Computed values

At the DFT-r2SCAN level, IrO2 in P42/mnm shows an elastic constant C33 of 661.6 GPa, an elastic constant C44 of 113.5 GPa and a Poisson's ratio (Hill average) of 0.343.